DFT results

crystal  space group  theory  result
rubidium iron fluoride (Rb2FeF4)  I4/mmm  HSE06  formation energy -2.76 eV per atom
inverse Heusler Fe2CoGa  -  r2SCAN  formation energy -0.12 eV per atom
Ruddlesden–Popper Sr3Ti2O7  I4/mmm  r2SCAN  lattice thermal conductivity along a at 300 K by the Boltzmann equation in r2SCAN 5.73 W/(m K); lattice thermal conductivity along b at 300 K by the Boltzmann equation in r2SCAN 5.73 W/(m K); lattice thermal conductivity along c at 300 K by the Boltzmann equation in r2SCAN 2.93 W/(m K); free path beyond which half of the heat is carried at 300 K by the Boltzmann equation in r2SCAN 3.3 nm; mean lattice thermal conductivity with one isotope of each element at 300 K by the Boltzmann equation in r2SCAN 4.80 W/(m K); share of the heat-carrying phonons' scattering that is by four-phonon collisions at 300 K by the Boltzmann equation in r2SCAN 13.5 %
lanthanum tungsten oxide (La6WO12)  R-3  Boltzmann equation in r2SCAN  share of the lattice thermal conductivity that is tunnelling between modes at 300 K by the Boltzmann equation in r2SCAN 11.78 %; ratio of the lattice thermal conductivity in r2SCAN at 300 K in the best direction to that in the worst 1.32; lattice thermal conductivity in r2SCAN at 300 K in the worst direction 3.26 W/(m K); mean width of the phonons, as a share of their frequency, in r2SCAN at 300 K 2.8 %; mean lattice thermal conductivity at 300 K by the Boltzmann equation in r2SCAN 3.62 W/(m K)
CdSiP2 chalcopyrite  -  optB86b-vdW  magnetic moment 0.00 μB per atom
BaCaAg intermetallic  P21/c  r2SCAN  bulk modulus 20 GPa
zinc aluminum oxide (ZnAl10O16)  R3m  r2SCAN0, of the electrons alone, at long wavelengths  birefringence 0.013; refractive index 1.698
V3AsN  Cmcm  Meep, on r2SCAN  wire-grid extinction ratio at 365 nm 27.6 dB; wire-grid transmittance at 365 nm 66 %